First-principles data

crystal & space group & case & theory & remark & transition level ε(+/0) measured from the VBM [eV] & pressure coefficient of the (+1/0) transition level relative to the valence band maximum [meV/GPa] & pressure dependence of the (+1/0) level depth below E$_C$, d(E$_C$ − E$_T$)/dP [meV/GPa] \\
\hline
o-HfO$_2$ & Pca2$_1$, #29 & pair made of lanthanum substituting for hafnium and carbon substituting for oxygen (La$_{\mathrm{Hf}}$–C$_{\mathrm{O}}$), lowest-energy configuration for each charge state & r²SCAN & not checked against measurements & 2.29 & 3 & 8 \\